Simulation summary

## CaScTiPt2 (I-4m2), (100) surface, 6.6 Å film
HISS results
work function: 3.62 eV

## intermetallic CrAu$_6$In (P4/mmm), neutral Cr-on-In antisite defect (CrIn), simulation box of 32 atoms
PBEsol results
remark: not the ground state
density of states within about 0.4 eV of the Fermi level: 0.415 states/eV per atom
spin polarisation near the Fermi level: 1.43 %
net spin moment of the cell: 20.74 μB
largest spin moment on one atom: 3.806 μB

## RbNaCuAs (rubidium sodium copper arsenide) (P2$_1$/m), neutral interstitial Xe atom (Xe$_\text{i}$), simulation box of 32 atoms
r2SCAN results
computed widest gap near the Fermi level: 0.879 eV
computed gap between filled and empty levels: 0.879 eV

## intermetallic Mg$_4$PdZn$_2$, slab model of the (0001) surface, thickness ≈ 7 Å, indices referred to the ordered cell, Cd substituted for the outermost Mg
LDA results
computed band gap: 0.00 eV